formula & space group & case & method & result \\
\hline
shirokshinite (Mg2NaKSi4O10F2) & - & uniaxial strain ε = -4.5% along [100] & AM05 & calculated minimum direct band gap 5.489 eV \\
monoclinic Mg6SSe2Te3 & Pm, no. 6 & (100)-plane biaxial strain: +1.2% & r2SCAN & energy difference ΔE with respect to the unstrained lattice 1.745 meV/atom; mean in-plane stress (negative in compression) 0.798 GPa \\
triclinic RbCs3As4H4 & P1, no. 1 & under 2 GPa & r2SCAN & atomic volume 25 A^3/atom \\
rhombohedral GaZr2C & R-3m, no. 166 & - & HSE06 & calculated Eg 0.0 eV \\
BeCdHgS3 & P3m1 & - & PBEsol & elastic-constant Debye temperature TD 230.7 K \\
GaSc2C MAX phase & - & - & rev-vdW-DF2 & ΔHf -0.6 eV/atom \\
orthorhombic Tl2Pt2AgLa & Cccm, no. 66 & - & PBEsol & bulk modulus B0 110 GPa \\
trigonal Zr2Ta4C3 & P31m, no. 157 & - & TM & ΔHf -0.6 eV/atom \\
tetragonal RhCr & P4/mmm, no. 123 & - & r2SCAN & atomic volume 13 A^3/atom \\
orthorhombic In2SSe2 & Imm2, no. 44 & - & r2SCAN & ρ 4.805 g/cc; average nearest-neighbor distance 2.494 Å; cell length a 4.107 Å; b lattice parameter 12.22 Å; c 5.780 Å; ⟨dNN⟩ (In site, 4-fold coordination) 2.581 Å \\
trigonal NbZrCSi & P-3m1, no. 164 & - & PET-MAD-S 1.6 (machine-learned potential) & elastic constant C44 151.5 GPa; VRH Poisson's ratio 0.265; longitudinal acoustic velocity (polycrystalline average) 6.914 km/s; transverse elastic wave velocity in the polycrystal 3.909 km/s; elastic-constant Debye temperature TD 524.9 K \\
cubic RhAgCs2Cl6 & Fm-3m, no. 225 & - & r2SCAN & atomic volume 26 A^3/atom \\